| Crystal | Symmetry | Theory | Calculated smallest valence-to-conduction band separation at the same k-point [eV] | Mass density [g/cc] |
|---|---|---|---|---|
| Ga2 In1 Lu1 O6 | P-3m1 | HSE | 3.83 | 7.45 |